Computed values

According to DFT-PBE, rhombohedral scandium aluminate (ScAlO3) (space group R3c) has a formation energy of -3.2 eV per atom.

According to MACE-MPA-0 (machine-learned potential), rhombohedral AlAu (space group R-3m) has a formation energy of -0.3 eV per atom. When AlAu (phase not stated) is measured, the formation enthalpy is -18.5 kcal/mol (298 K).

At the LAK level, orthorhombic ordered Hf0.5Ti0.5VO4 (space group Imm2) (+1.6% equibiaxial strain in (001)) shows a calculated band gap of 0.0 eV.

According to PET-OMat-S (machine-learned potential), InVC2 (space group R3m) (remark: without LO-TO splitting) has a highest zone-center phonon of 812 cm⁻¹.

At the DFT-PBE level, cubic GeC7 (space group P-43m) (-1% equibiaxial strain in (001)) shows an electron effective mass of 0.43 electron masses.

According to DFT-PBEsol, ScNb3 (space group P2/m) (-3% uniaxial strain along [100], other dimensions held) has a mean distance to the nearest neighbour of 2.760 Å, a shortest distance from Nb to its first shell of neighbours of 2.760 Å and a longest distance from Nb to its first shell of neighbours of 3.502 Å.

According to rVV10, trigonal GeBi2Ga2Se7 (space group P-3m1) has a density of states within about 0.4 eV of the Fermi level of 0.182 states/eV per atom.

At the EAM (force field) level, tetragonal Cu3AgCo (space group I4mm) (-0.8% equibiaxial strain in (001)) shows an energy relative to the unstrained cell of 0.446 meV/atom and a mean in-plane stress, positive in tension of -0.707 GPa.